Computed values

Calculations on L21 AlCu2Mn with vdW-DF3-opt2 yield a formation energy of -0.1 eV per atom.

Calculations on hexagonal CrH in P63/mmc with SCAN yield a formation energy of 0.1 eV per atom. In experiments on CrH (P63/mmc), the formation enthalpy is -6 kJ/mol (298 to 423 K).

With HSE06, we obtain for FeGe(OH)6 in P1 a formation energy of -1.3 eV per atom.

Calculations on A15 AuTi3 with r2SCAN+D4 yield a formation energy of -0.4 eV per atom.